{"compound": "α-cristobalite SiO2(101) slab with 4.9 single Si–OH groups per square nanometer of surface", "system": "reaction O-SiH3* + MeNH2 → O-SiH2(NHMe)* + H2 (co-reactant's ligand exchange; following O-H* + SiH3(NiPr2) → O-SiH3* + HNiPr2; the grafted Si is bonded to one O of the surface), calculated in a cell of 1.63 square nanometers", "method": "transition-state theory on HSE06-D3(BJ)//r2SCAN+rVV10", "remark": "r2SCAN+rVV10 missed its lab check on barriers; a higher saddle may lie on the way", "log10 of the number of barrier crossings per second per free site from the gas at 1 Torr and 100 °C": -6.3, "log10 of the number of barrier crossings per second per free site from the gas at 1 Torr and 200 °C": -5.1, "log10 of the number of barrier crossings per second per free site from the gas at 1 Torr and 300 °C": -4.4, "log10 of the number of barrier crossings per second per free site from the gas at 1 Torr and 400 °C": -3.8, "log_10 k(100 °C) for barrier crossing by the adsorbed reactant (k in s⁻¹)": -6.1, "log_10 k(200 °C) for barrier crossing by the adsorbed reactant (k in s⁻¹)": -2.7}